PBEsol on r²SCAN geometries run on ZnO in P63mc, Co on Zn's site at the prismatic stacking fault on (11-20), with a shift of 1/2[1-101], charge 0 (remark: not checked against measurements) finished: ΔE_seg (site adjacent to the fault plane, nearest position, negative = segregation favored) = -0.062 eV
transition-state theory on rev-vdW-DF2//r²SCAN+rVV10 run on pristine TiN(100), reaction [C4H9O3P]H* + MoCl5 → [C4H9O3P]MoCl4* + HCl at a full inhibitor layer of butylphosphonic acid (bound by BuPO3H2 → PC4H10O3* + ½ H2; 5.6 per nm²), less one molecule per cell,, surface cell area 1.78 nm², p = 10 Pa (remark: not checked against measurements; an unconfirmed saddle; each molecule is taken to wait as the bound ion; the adsorbed precursor is ionized, so this holds only at about one per cell; with estimated vibrations) finished: activation energy of the reaction from the adsorbed state, from the local Arrhenius slope at 400 °C = 1.31 eV, log10 of the rate constant from the adsorbed state in s⁻¹ at 400 °C = 1.0
rev-vdW-DF2 run on CH4* → CH3* + H* on Ni(111) (remark: not checked against measurements) finished: ΔEr (each adsorbed species calculated separately) = -0.14 eV
r²SCAN+rVV10 run on NH2/NH-terminated β-Si3N4(0001) with 6.0 NH2 nm⁻² and 6.0 NH nm⁻², C atom (bonded to 3 F and C; C-F 1.34 to 1.35 Å, C-C 1.53 Å) of intact adsorbed hexafluoroacetylacetone (enol), surface coverage 0.67 nm⁻² (remark: at best metastable, as a reacted form is lower) finished: perpendicular height above the outermost heavy atom of the adsorbate-free substrate = 3.0 angstrom
RPBE//rev-vdW-DF2 run on reaction AlH2(Me-amd)* → AlH2* + Me-amd* on Al-terminated θ-CuAl2(001), Me-amd: N,N'-dimethylacetamidinate (remark: DFT didn't follow the whole path) finished: ETS − EIS, with the adsorbed reactant as initial state = 0.31 eV, transition-state energy relative to the gas-phase reactant = -0.34 eV
PBE0-D3(BJ) run on the gas-phase reaction SiH2(NHtBu)2 → SiH(NHtBu) + tBuNH2 finished: size of the imaginary frequency along the reaction coordinate at the transition state = 1524 cm-1, breaking Si-H bond length in the transition state = 1.644 angstrom, breaking Si-N bond length in the transition state = 1.884 angstrom, forming N-H bond length in the transition state = 1.358 angstrom
LAK on r²SCAN geometries run on low-density a-InGaZnO4 model with ρ = 5.24 g·cm⁻³, In atom (bonded to 5 O; 2.31 Å from the defect) at an O vacancy holding one H (charge -1; as H on metal; the missing O was bonded to 1 In, 1 Ga and 1 Zn; nearest metals Ga at 1.8 Å, Zn at 2.1 Å, In at 2.3 Å, Zn at 2.9 Å and Zn at 3.2 Å) (remark: such values missed their lab check, which had only other elements; a learned potential made the glass; it may ionize in a larger cell; metals trap two of the electrons, and in HSE06 such forms are almost never as stable as charge +1) finished: QCC C_Q for In-115 = 103 MHz
r²SCAN + Boltzmann transport with a constant relaxation time run on Ni4Au2Si7 in C2/m, r2SCAN structure, axes b < c < a (remark: this method missed its lab check on Hall coefficients for a constant mean free path; so anisotropic that a polycrystal's value can lie far from the mean) finished: directional mean of the ordinary Hall coefficient for ωcτ ≪ 1 at 295 K (RH < 0 for electrons) = 7.76 ×10⁻¹⁰ m³/C
r²SCAN+rVV10 run on P21/c Hf0.5Zr0.5O2 with N substituting on 9.38% of anion sites, charge-balanced by O vacancies at 4.69% site concentration, unstressed, disorder represented by a single Hf16Zr16O55N6 quasirandom cell finished: average Born effective charge of Hf = 5.15 e, average Born effective charge of Zr = 5.10 e, average Born effective charge of O = -2.64 e, average Born effective charge of N = -3.14 e
r²SCAN+rVV10 run on a-HfO2 (6.7 OH/nm²), surface O atom (bonded to O and 2 Hf; 2.2 Å below the adsorbate-free surface's top heavy atom) beside reacted F2 (split into 2 × F (on Hf)), surface coverage 0.84 nm⁻² (remark: one small patch, and a learned potential made the glass; other products may be lower) finished: interatomic distance between bonded O atoms = 1.46 angstrom, minimum O–Hf bond length = 2.15 angstrom, longest O–Hf bond = 2.38 angstrom
HSE06 run on SrRu2P2 in I4/mmm, r2SCAN structure finished: ⟨vF⟩ = 7.16 ×10⁵ m/s
PBEsol run on rutile TiO2 with 2 Ti replaced by La and 1 oxygen vacancy in a supercell of 8 formula units, (101) epilayer commensurately strained on SnO2, most stable atomic arrangement identified, sp. gr. P1, crystallographic axes of ideal rutile (remark: the same calculation in r2SCAN+rVV10 missed its lab check; the rutile cell is probably only metastable; the rutile cell is partly reconstructed; for one orientation of the dopants; r2SCAN+rVV10 missed a lab check of how strain shifts anatase's soft mode; undoped rutile TiO2 comes out much too soft) finished: ω_soft (E ∥ a) = 162 cm-1, frequency of the soft mode polarized along b = 212 cm-1, soft-mode frequency along the c axis = 98 cm-1, soft-mode share of the a-axis lattice permittivity = 0.18, ratio of the soft-mode dielectric strength to the ionic permittivity along b = 0.12, fractional soft-mode contribution to ε_ion along c = 0.10
r²SCAN-D4//ωB97X-D3(BJ) run on gas-phase dissociative ionization e⁻ + MgCpH → MgCp + H⁺ + 2 e⁻ (remark: not checked against measurements) finished: thermochemical onset at 0 K = 16.50 eV
ωB97M-V/SMD//B3LYP-D4 with no outer waters run on aqueous-phase [PdCl2(H2O)2], singlet with a square-planar ligand arrangement finished: intrinsic atomic orbital (IAO) charge of the Pd atom = 0.83 e, average IAO charge per Cl ligand = -0.57 e, average H2O ligand charge (IAO) = 0.16 e, partial charge on the most positive H atom from intrinsic atomic orbital analysis = 0.445 e
optB88-vdW//rev-vdW-DF2 run on reaction Al(C2H5)(acac)* → Al(acac)* + C2H5* on Al/Ir-terminated IrAl(110), acac: acetylacetonate (remark: this method puts whole depositions too far uphill) finished: ΔEr (each adsorbed species calculated separately) = 0.17 eV
ωB97M-V//ωB97X-D3(BJ) run on the gas-phase dissociation Ni(PF3)3 → Ni(PF3)2 + PF3 (remark: not checked against measurements) finished: D_0 = 1.46 eV
transition-state theory on rev-vdW-DF2//r²SCAN+rVV10 (no better than guessing on published processes) run on pristine Ru(0001) compared with an amorphous Si3N4 surface carrying 4.3 NH2 and 4.3 NH groups per nm², initial uptake of tricarbonyl(2,3-dimethylbutadiene)ruthenium after the inhibitor (dimethylamino)trimethylsilane (100 Pa; a full layer wherever it stays), precursor partial pressure 10 Pa (remark: this method missed its lab check on sticking probabilities; first steps on ideal surfaces, not a film's selectivity; one patch of a glass that a learned potential made; the slab has a lower form; this approach missed its lab check on selectivity; uptake on Ru(0001) is rough) finished: log10 of the relative uptake rate on Ru(0001) versus Si3N4 at 150 °C = -0.2, log10 of the relative uptake rate on Ru(0001) versus Si3N4 at 250 °C = -0.6, log10 of the relative uptake rate on Ru(0001) versus Si3N4 at 350 °C = -0.9
ωB97M-V//ωB97X-D3(BJ) run on gas-phase reaction Hf(CH3)2Cp2 + HOSiH2OSiH2OH → Hf(OSiH2OSiH2OH)(CH3)2Cp + CpH, second reactant: a molecular model of a pair of neighbouring silanols; surface modeled: silica (remark: another of the model's groups binds in the highest saddle, which may lie too low) finished: Eckart tunneling correction factor for the highest transition state at 100 °C = 2.4, Eckart tunneling correction factor for the highest transition state at 200 °C = 1.7, Eckart tunneling correction factor for the highest transition state at 300 °C = 1.4, Eckart tunneling correction factor for the highest transition state at 400 °C = 1.3
RPBE on rescaled r²SCAN geometries run on WSi2 in I4/mmm, free-standing 0.68 nm thick (110) film, 3 atomic layers, with 5.6 N atoms/nm² adsorbed in an ordered layer on the top face finished: density of states at the Fermi energy per conductor atom = 0.710 states/(eV atom)
r²SCAN+rVV10 run on adsorbate-free Rh (111) facet, C atom (in C4H13NSi2; bonded to 3 H and Si; one of 4 alike) of reacted SiMe3(NHSiMe3) (split into C4H13NSi2 (on Rh) and 2 × CH3 (on Rh)), surface coverage 1.01 nm⁻² (remark: other products may be lower) finished: minimum C–H bond length = 1.09 angstrom, longest C–H bond = 1.10 angstrom, C–Si bond length = 1.86 angstrom, perpendicular height above the outermost heavy atom of the adsorbate-free substrate = 3.6 angstrom
HSE06-D3(BJ)//r²SCAN+rVV10 run on amorphous Al2O3 with 7.2 OH per nm², inhibitor layer of tris(dimethylamino)(methyl)silane (bound by SiMe(NMe2)3 + H* → SiC5H15N2* + C2H7N), 1.11 nm² cell (remark: r2SCAN+rVV10 missed its lab check on layers' densities and losses; one patch of a glass that a learned potential made; the full layer is bonded otherwise than a lone molecule; the slab has a lower form) finished: stepwise reaction energy per added molecule for a coverage increase from 0.9 to 1.8 molecules/nm² = -1.48 eV, stepwise reaction energy per added molecule for a coverage increase from 1.8 to 2.7 molecules/nm² = -0.33 eV
HSE06 run on an O vacancy with added H near the interface of amorphous SiO2 on amorphous InGaZnO4, 0.7 Å into the amorphous InGaZnO4 from interface 2 (remark: one site in one model; a lower structure may be missing; the passivant doesn't stay bonded at the defect; includes a wider rearrangement of the stack; its depth differs with its charge; not checked against measurements) finished: Eb(H) at EF = EV of a-InGaZnO4 (vs. free H atom, Eb > 0 means bound) = 5.36 eV, dissociation energy for release of a free H atom, EF at midgap of a-InGaZnO4 = 4.05 eV, H binding energy with EF at the conduction band edge of a-InGaZnO4 (free-atom reference, positive = bound) = 2.74 eV
rev-vdW-DF2//r²SCAN+rVV10 run on (0001) LaF3, reaction La* + 3 F* + SiCl4(g) → La vacancy + LaF2Cl(g) + SiFCl3(g) at a top La atom (originally bonded to 9 F), 1.33 nm² slab cell (remark: r2SCAN+rVV10 missed its lab check on which materials etch) finished: overall reaction energy, normalised to the number of atoms removed = 4.91 eV
r²SCAN-D4//PBE0-D3(BJ) run on gas-phase reaction Co(CO)3(NO) → Co(CO)2(NO) + CO (remark: this method missed its lab check; the functionals disagree widely; the program warned about an electronic state) finished: bond dissociation enthalpy, ΔH_298 = 189.6 kJ/mol